Simulation summary

Task: estimate the r2SCAN+rVV10 result for the (100) facet of MgHg₂Te₃ in Cmc2₁ (HgTe termination above MgTe).
Answer: isotropic surface stress f (tensile positive) 0.2 N/m

Task: estimate the r2SCAN+rVV10 result for the (101) facet of Sr₄As₂O in I4/mmm (Sr termination above As, from the bulk band edges).
Answer: electron affinity 1.22 eV

Q: What does DD-RSH-CAM give for K on Ba's site in Ba5Si2N6 in P212121 (site 4a at 0.17 0.74 0.23) (remark: further charges may be stable)?
A: The E(0/-) - E_VBM is 0.95 eV and the E_CBM - E(0/-) is 1.88 eV.

Q: What does r2SCAN with HSE06 band edges give for fluorine on the oxygen site (F_O) in Ti₂O(PO₄)₂ in P1̄ (site 2i at 0.25 1.0 0.11) (remark: further charges may be stable)?
A: The FWHM at room temperature of the luminescence from hole capture by a centre of charge 0 is 0.78 eV.

Q: What does DFT-r2SCAN give for the (101) surface of Fe2As in P4/nmm (ending in Fe over Fe and As)?
A: The surface energy per unit area is 1.02 J m⁻².

Task: estimate the r2SCAN+rVV10 with HSE06 band edges result for KLaTe₂ in R3̄m.
Answer: p-type pinning energy E_pin(p) − E_VBM 0.29 eV and n-type doping limit (E_CBM − EF) -0.40 eV

Q: What does r2SCAN with HSE06 band edges give for samarium on the strontium site (Sm_Sr) in SrB₂O₄ in Pbcn?
A: The FWHM at room temperature of the luminescence from hole capture by a centre of charge 0 is 1.17 eV.

Task: estimate the DFT-HSE06 result for the (010) facet of orthorhombic SrPbO₃ in Pnma (O termination above Pb, from the bulk band edges).
Answer: ionisation energy 6.58 eV

Task: estimate the DFT-HSE06 result for the (011) facet of La₃BiO₇ in Cmcm (2 O termination above O and 2 O, from the bulk band edges).
Answer: electron affinity 4.00 eV

Q: What does r2SCAN+rVV10 give for the (101̄) facet of BaSrTiSe₄ in P2₁/m (Sr termination above Se, from the bulk band edges)?
A: The ionisation energy is 4.70 eV.

Task: estimate the DFT-r2SCAN result for the (111) facet of L21-Ni₂TiAl (Ni termination above Al).
Answer: E_vac − EF 4.03 eV

Q: What does DFT-r2SCAN give for the (10-10) surface of Mg2AuAl in P63/mmc (ending in half a plane of Al over Mg2Au)?
A: The E_vac − EF is 3.78 eV.